formula; space group; theory; result
L12 CrNi3; Pm-3m; r2SCAN; "site magnetic moment (max.) 2.56 μ_B; μ0M 0.59 T; abs(P(EF)) 90 %; E(lowest non-FM order) − E(FM) 23 meV per magnetic atom"
Mg7PdMo16O32; No. 121; r²SCAN+U; "site magnetic moment (max.) 1.76 μ_B; μ0M 0.00 T"